Simulation summary

[r2SCAN+rVV10] α-cristobalite SiO2(101) with a single-silanol density of 4.9 nm⁻², loss peak (mostly the O-H stretch of OH bonded to Hf; the higher in wavenumber of 2 such) in the infrared difference spectrum (after less before, reacting groups only, field normal to the surface, 20 cm-1 line width) of the step Hf-O-H* + Zr(NMe2)4 → Hf-O-Zr(NMe2)3* + HNMe2 (earlier: HfCl4 binds at O-H and loses Cl as HCl, then H2O replaces the grafted group's Cl with OH, releasing HCl (three times)), slab model with a cell area of 1.6 nm² (remark: such values missed their lab check in r2SCAN+rVV10; the product may have lower forms): harmonic frequency = 3928 cm⁻¹